Calculated properties

Formula	Symmetry	System	Functional	Remark	Result
Sc$_5$GeS$_5$	-	(100)-cut slab, thickness t ≈ 11 Å (ordered-cell indices)	DFT-r2SCAN	-	density of states N(E) averaged over approximately E$_F$ ± 0.2 eV 0.378 states/eV per atom
VHf$_3$NbC$_5$	No. 44	(010)-oriented surface, 6.7 Å thick film	DFT-r2SCAN	-	density of states N(E) averaged over approximately E$_F$ ± 0.2 eV 0.281 states/eV per atom
Mn$_3$Fe	No. 139	(100)-oriented surface, 7.0 Å thick film	DFT-PBEsol	doubtful	density of states N(E) averaged over approximately E$_F$ ± 0.2 eV 1.073 states/eV per atom; degree of spin polarisation around E$_F$ 12.88 %; maximum spin magnetic moment on a single atom 3.440 μB
WCu4Al3	-	(110) film, about 8 Å thick, with Ir for the outermost Al	DFT-PBEsol	-	density of states N(E) averaged over approximately E$_F$ ± 0.2 eV 0.564 states/eV per atom
LaRhGe	No. 194	(11$\bar{2}$0)-oriented surface, 6.4 Å thick film	r2SCAN+SOC	-	density of states N(E) averaged over approximately E$_F$ ± 0.2 eV 0.961 states/eV per atom
Y2Pd2In	P4/mbm	(100) surface, 11.5 Å film	r2SCAN+SOC	-	density of states N(E) averaged over approximately E$_F$ ± 0.2 eV 0.562 states/eV per atom
Au$_3$Cu	No. 47	-	DFT-r2SCAN	-	density of states N(E) averaged over approximately E$_F$ ± 0.2 eV 0.266 states/eV per atom; mean Fermi speed 11.07 10⁵ m/s
TaNb$_2$	-	(001)-cut slab, thickness ≈ 10 Å, Hf substituted for the outermost Nb	DFT-HSE06	doubtful	density of states N(E) averaged over approximately E$_F$ ± 0.2 eV 1.053 states/eV per atom
indium(I) selenide	No. 63	(001)-oriented surface, 12.0 Å thick film	SOGGA	-	density of states N(E) averaged over approximately E$_F$ ± 0.2 eV 0.226 states/eV per atom
DyMoB$_4$	No. 55	(010)-oriented surface, 5.8 Å thick film	DFT-PBEsol	-	density of states N(E) averaged over approximately E$_F$ ± 0.2 eV 1.189 states/eV per atom; degree of spin polarisation around E$_F$ -60.27 %; maximum spin magnetic moment on a single atom 4.750 μB
Sc$_7$Co$_2$S$_2$	No. 44	(010)-oriented surface, 13.5 Å thick film	DFT-PBEsol	-	density of states N(E) averaged over approximately E$_F$ ± 0.2 eV 0.970 states/eV per atom
ScRh$_3$	No. 221	(311)-oriented surface, 5.8 Å thick film	HISS	-	density of states N(E) averaged over approximately E$_F$ ± 0.2 eV 0.522 states/eV per atom
SrIrCoO$_6$	No. 149	(11$\bar{2}$0)-oriented surface, 10.1 Å thick film	DFT-PBEsol	-	density of states N(E) averaged over approximately E$_F$ ± 0.2 eV 0.427 states/eV per atom; degree of spin polarisation around E$_F$ -12.68 %; maximum spin magnetic moment on a single atom 1.669 μB
Ti$_3$Fe$_2$Pd	-	(110)-cut slab, approximately 8 Å thick, indexed in the ordered unit cell, with Mn on the outermost Fe sites	DFT-r2SCAN	-	density of states N(E) averaged over approximately E$_F$ ± 0.2 eV 0.853 states/eV per atom
LaPtAs	No. 109	-	TM	-	density of states N(E) averaged over approximately E$_F$ ± 0.2 eV 0.504 states/eV per atom
Pd$_8$Au	No. 139	-	DFT-HSE06	-	density of states N(E) averaged over approximately E$_F$ ± 0.2 eV 1.207 states/eV per atom
nickel bismuthide	No. 63	-	DFT-r2SCAN	-	density of states N(E) averaged over approximately E$_F$ ± 0.2 eV 0.593 states/eV per atom; mean Fermi speed 5.604 10⁵ m/s
NbNi$_2$Al$_5$	No. 139	(100)-oriented surface, 3.9 Å thick film	DFT-r2SCAN	-	density of states N(E) averaged over approximately E$_F$ ± 0.2 eV 0.514 states/eV per atom
YHf$_2$Zr$_3$N$_6$	No. 12	(100)-oriented surface, 13.7 Å thick film	DFT-r2SCAN	-	density of states N(E) averaged over approximately E$_F$ ± 0.2 eV 0.266 states/eV per atom
Mo2CoNi2Si4	P-3m1	(10-10) surface, 13.0 Å film	DFT-r2SCAN	-	density of states N(E) averaged over approximately E$_F$ ± 0.2 eV 0.699 states/eV per atom
Ca$_2$MgPd$_2$	No. 71	(100)-oriented surface, 8.6 Å thick film	DFT-r2SCAN	-	density of states N(E) averaged over approximately E$_F$ ± 0.2 eV 0.493 states/eV per atom
Hf2TiCrN4	I-4m2	(100) surface, 6.6 Å film	HSE03	-	density of states N(E) averaged over approximately E$_F$ ± 0.2 eV 0.168 states/eV per atom; maximum spin magnetic moment on a single atom 3.236 μB
Y$_3$Ag$_8$	-	(001)-cut slab, slab thickness ca. 11 Å, Miller indices {210} in the underlying cubic lattice, Li substitution at the outermost Ag positions	DFT-HSE06	-	density of states N(E) averaged over approximately E$_F$ ± 0.2 eV 0.387 states/eV per atom
HfZrTi$_2$N$_4$	No. 166	(11$\bar{2}$0)-oriented surface, 4.7 Å thick film	DFT-PBEsol	-	density of states N(E) averaged over approximately E$_F$ ± 0.2 eV 0.561 states/eV per atom
CuTiGe	No. 186	(11$\bar{2}$0)-oriented surface, 8.1 Å thick film	WC	-	density of states N(E) averaged over approximately E$_F$ ± 0.2 eV 0.742 states/eV per atom
LaPd$_2$GaGe	No. 129	(100)-oriented surface, 4.3 Å thick film	DFT-r2SCAN	-	density of states N(E) averaged over approximately E$_F$ ± 0.2 eV 0.621 states/eV per atom
Zr3Ti3SiAs2	P-62m	(10-10) surface, 12.0 Å film	r2SCAN+SOC	-	density of states N(E) averaged over approximately E$_F$ ± 0.2 eV 0.830 states/eV per atom
BaMgPdAl	No. 160	(11$\bar{2}$0)-oriented surface, 11.2 Å thick film	DFT-PBEsol	-	density of states N(E) averaged over approximately E$_F$ ± 0.2 eV 0.786 states/eV per atom
NbRhAu	No. 107	(110)-oriented surface, 11.9 Å thick film	DFT (LDA)	-	density of states N(E) averaged over approximately E$_F$ ± 0.2 eV 0.674 states/eV per atom
MnPdNiGa	No. 119	-	DFT-r2SCAN	-	density of states N(E) averaged over approximately E$_F$ ± 0.2 eV 0.385 states/eV per atom; mean Fermi speed 6.585 10⁵ m/s; degree of spin polarisation around E$_F$ -1.66 %; maximum spin magnetic moment on a single atom 3.934 μB
CoPt2Pd	R-3m	-	DFT-HSE06	-	density of states N(E) averaged over approximately E$_F$ ± 0.2 eV 0.407 states/eV per atom; degree of spin polarisation around E$_F$ -21.88 %; maximum spin magnetic moment on a single atom 2.329 μB
Pt$_5$Ni	No. 65	(010)-oriented surface, 5.8 Å thick film	DFT-r2SCAN	-	density of states N(E) averaged over approximately E$_F$ ± 0.2 eV 1.194 states/eV per atom; degree of spin polarisation around E$_F$ -33.33 %; maximum spin magnetic moment on a single atom 1.138 μB